DFT results

formula & space group & functional & result \\
\hline
Hf6FeGe2 & P-62m & r2SCAN & mean Bader charge on hafnium atoms 1.01 e; mean Bader charge on iron atoms -2.17 e; mean Bader charge on germanium atoms -1.94 e \\
SrMnFeC$_2$ & I$\bar{4}$m2 & r2SCAN & mean Bader charge on strontium atoms 1.38 e; mean Bader charge on manganese atoms 0.93 e; mean Bader charge on iron atoms 0.60 e; mean Bader charge on carbon atoms -1.46 e \\
MgAlSi & Pnma & r2SCAN & mean Bader charge on magnesium atoms 1.57 e; mean Bader charge on aluminum atoms 1.34 e; mean Bader charge on silicon atoms -2.92 e \\
Zr$_3$NiRh$_2$Zn$_3$ & P$\bar{6}$2m & r2SCAN & mean Bader charge on zirconium atoms 1.60 e; mean Bader charge on nickel atoms -0.84 e; mean Bader charge on rhodium atoms -1.66 e; mean Bader charge on zinc atoms -0.22 e \\
Y$_3$Mg$_3$N & Fd$\bar{3}$m & r2SCAN & mean Bader charge on yttrium atoms 1.34 e; mean Bader charge on nitrogen atoms -2.05 e \\
Zr$_4$SnSi & P4/mcc & r2SCAN & mean Bader charge on zirconium atoms 0.81 e; mean Bader charge on tin atoms -1.42 e; mean Bader charge on silicon atoms -1.80 e \\
CrNi$_5$Pt$_6$ & Immm & r2SCAN & mean Bader charge on chromium atoms 1.14 e; mean Bader charge on nickel atoms 0.39 e; mean Bader charge on platinum atoms -0.52 e \\
C$_{15}$H$_{10}$BrClO$_3$ & P$\bar{1}$ & r2SCAN+rVV10 & mean Bader charge on carbon atoms 0.19 e; mean Bader charge on hydrogen atoms 0.10 e; mean Bader charge on oxygen atoms -1.19 e; mean Bader charge on bromine atoms -0.08 e; mean Bader charge on chlorine atoms -0.25 e \\
Mn$_2$NbAl & Fm$\bar{3}$m & r2SCAN & mean Bader charge on manganese atoms -0.35 e; mean Bader charge on niobium atoms 0.35 e; mean Bader charge on aluminum atoms 0.34 e \\
IrCuCdH$_6$ & C2 & r2SCAN & mean Bader charge on iridium atoms 0.08 e; mean Bader charge on copper atoms 0.49 e; mean Bader charge on cadmium atoms 0.79 e; mean Bader charge on hydrogen atoms -0.23 e \\
YSc$_2$As$_3$ & P$\bar{3}$m1 & r2SCAN & mean Bader charge on yttrium atoms 1.80 e; mean Bader charge on scandium atoms 1.69 e; mean Bader charge on arsenic atoms -1.73 e \\
C$_{15}$H$_{10}$BrFO$_2$S & P$\bar{1}$ & r2SCAN+rVV10 & mean Bader charge on carbon atoms 0.07 e; mean Bader charge on hydrogen atoms 0.08 e; mean Bader charge on oxygen atoms -1.24 e; mean Bader charge on sulfur atoms 1.41 e; mean Bader charge on bromine atoms -0.07 e; mean Bader charge on fluorine atoms -0.70 e \\
NaBaIF2 & P4mm & r2SCAN+rVV10 & mean Bader charge on sodium atoms 0.90 e; mean Bader charge on barium atoms 1.62 e; mean Bader charge on iodine atoms -0.78 e; mean Bader charge on fluorine atoms -0.86 e \\
Pd8Bi2P & Immm & r2SCAN & mean Bader charge on palladium atoms -0.16 e; mean Bader charge on bismuth atoms 0.57 e; mean Bader charge on phosphorus atoms 0.16 e \\
NdPtSi & I4$_1$md & r2SCAN & mean Bader charge on neodymium atoms 1.69 e; mean Bader charge on platinum atoms -1.85 e; mean Bader charge on silicon atoms 0.16 e \\
BiRhTe & P21/c & r2SCAN & mean Bader charge on bismuth atoms 0.43 e; mean Bader charge on rhodium atoms -0.37 e; mean Bader charge on tellurium atoms -0.06 e \\
Na$_4$Sb$_3$AsSe$_8$ & R$\bar{3}$m & r2SCAN+rVV10 & mean Bader charge on sodium atoms 0.85 e; mean Bader charge on antimony atoms 1.08 e; mean Bader charge on arsenic atoms 0.71 e; mean Bader charge on selenium atoms -0.92 e \\
TiH$_2$Br$_3$ & P6$_3$/mmc & r2SCAN+U+rVV10 & mean Bader charge on titanium atoms 1.78 e; mean Bader charge on hydrogen atoms 0.00 e; mean Bader charge on bromine atoms -0.59 e \\
YPd$_2$Ge$_2$ & P4/nmm & r2SCAN & mean Bader charge on yttrium atoms 1.79 e; mean Bader charge on palladium atoms -0.83 e; mean Bader charge on germanium atoms -0.07 e \\
Mg3Cu4Al2 & C2/m & r2SCAN & mean Bader charge on magnesium atoms 1.57 e; mean Bader charge on copper atoms -1.41 e; mean Bader charge on aluminum atoms 0.47 e \\
Ba2MgAlSi2 & Ibam & r2SCAN & mean Bader charge on barium atoms 1.01 e; mean Bader charge on magnesium atoms 1.50 e; mean Bader charge on aluminum atoms 1.39 e; mean Bader charge on silicon atoms -2.46 e \\
La$_2$Ni$_2$Si & Immm & r2SCAN & mean Bader charge on lanthanum atoms 1.21 e; mean Bader charge on nickel atoms -0.81 e; mean Bader charge on silicon atoms -0.79 e \\
LaCdTl & P63/mmc & r2SCAN & mean Bader charge on lanthanum atoms 1.38 e; mean Bader charge on cadmium atoms -0.36 e; mean Bader charge on thallium atoms -1.01 e \\
Zr2PdPt & Amm2 & r2SCAN & mean Bader charge on zirconium atoms 1.71 e; mean Bader charge on palladium atoms -1.51 e; mean Bader charge on platinum atoms -1.92 e \\